1. amorphous SiO$_{2}$ with 4.1×10¹⁴ OH/cm², reaction O-H* + Ru(EtCp)(dmpd) → O-Ru(EtCp)* + Hdmpd (Ru(EtCp)(dmpd) = (2,4-dimethylpentadienyl)(ethylcyclopentadienyl)ruthenium) at a full inhibitor layer of (dimethylamino)trimethylsilane (bound by SiMe3(NMe2) + H* → SiC3H9* + C2H7N; 2.8 per nm²), less one molecule per cell,, A = 1.45 nm², P = 10 Pa: transition-state theory on HSE06-D3(BJ)//r2SCAN+rVV10 (remark: not checked against measurements; from a constrained structure, not a true saddle; one patch of a glass that a learned potential made; the slab has a lower form; the top may be a constrained point on the way into the layer; with estimated vibrations) Arrhenius activation energy of the reaction from the adsorbed state (250 °C) 1.96 eV, log10 of the rate constant of the reaction from the adsorbed state in s⁻¹ (250 °C) -5.6, log10 of the reverse rate constant in s⁻¹ (250 °C) 4.6, log10 of the reaction probability per collision (250 °C) -17.2